Calculated properties

1. diamond cubic Si [Fd$\bar{3}$m]: PBE computed bandgap 0.6 eV; vs measured: band gap = 1.12 eV (cubic, 298 K)
2. orthorhombic BaF$_{4}$Fe [Cmc2$_{1}$], spins ferromagnetic: PBE net magnetization 0.7 Bohr magnetons per atom
3. Sn2PtS3Se3 [Cm]: r²SCAN+rVV10 a 19.11 Å, unit cell dimension b 3.703 Å, length of lattice vector c 5.902 Å, density 6.087 g/cm³, mean nearest-neighbour distance 2.519 Å, conventional-cell β 90.06 °
4. Li2BaI4 [P-42m]: HSE06 computed bandgap 4.7 eV